Calculated properties

Formula; Space group; Theory; Absorption cross section per unit volume of a small sphere in water from 400 to 700 nm [μm²/μm³]; Absorption cross section per unit volume of a small sphere in water from 700 to 1350 nm [μm²/μm³]
CaNbRu2; P4/mmm; DFT-r2SCAN; 12; 5.3
BaMg6Au4; P-6m2; DFT-r2SCAN; 24; 3.8
Zr8N7; C2/m; DFT-r2SCAN; 28; 3.2
V6MnFe; Pm-3; DFT-r2SCAN; 12; 2.7
NiSnS; Pca21; DFT-r2SCAN; 11; 2.4
Sc4Cu3Au; Pmmm; DFT-r2SCAN; 27; 8.8
HfCo4Ag; F-43m; DFT-r2SCAN; 16; 4.0
YRhAgIn; F-43m; DFT-r2SCAN; 25; 6.9
NbCoAl; P-62m; DFT-r2SCAN; 8.7; 2.4
Nb2VMo2; R-3m; DFT-r2SCAN; 11; 3.5
Sr2Pd7ZnP3; I-4m2; DFT-r2SCAN; 21; 6.7
SrCaInN; Cmcm; DFT-r2SCAN; 20; 9.5
SrAuBi; P63/mmc; r2SCAN+rVV10; 14; 2.1
YCoGe2; Cmcm; DFT-r2SCAN; 15; 8.5
Sc2CuN; Cmcm; DFT-r2SCAN; 19; 6.4
Ca4MgZn; P4/mmm; DFT-r2SCAN; 53; 4.6
MgPd8Cu2; C2/m; DFT-r2SCAN; 18; 3.7
Ag2Br2F; Pnma; DFT-r2SCAN; 15; 25
SrMg2Ag; Cmcm; DFT-r2SCAN; 18; 5.9
Hf3NiAl2C; Fd-3m; DFT-r2SCAN; 16; 4.1
RbAmO2; P63/mmc; DFT-r2SCAN; 5.0; 3.3
Mg2Pd3Ag; Cmmm; DFT-r2SCAN; 23; 5.4
HfAgAu2; Pmmn; DFT-r2SCAN; 21; 5.5
Sr3Zn9In2; Immm; DFT-r2SCAN; 15; 3.7
Ti6GeBi2; P-62m; DFT-r2SCAN; 16; 4.1
Ca2ScNi3As4; P-4m2; DFT-r2SCAN; 15; 9.4
Y3Ru3Zn; Cmcm; DFT-r2SCAN; 14; 4.4
La2Ni3As4; P-4m2; DFT-r2SCAN; 17; 6.6
Au7Sb; C2/m; DFT-r2SCAN; 19; 3.1
LiCrAl6; P4/mmm; DFT-r2SCAN; 8.3; 2.5
L12 LaSn3; Pm-3m; DFT-r2SCAN; 13; 3.0
HfVP; Pnma; DFT-r2SCAN; 13; 5.0